{"formula": "Hg5S2Se2Te", "sg": "Imm2", "xc": "DFT-LDA", "volume per atom [Å³ per atom]": 27.8}
{"formula": "GeS2", "case": "sheet", "xc": "GGA-PBEsol", "remark": "without LO-TO splitting", "top zone-centre optical mode [1/cm]": 465}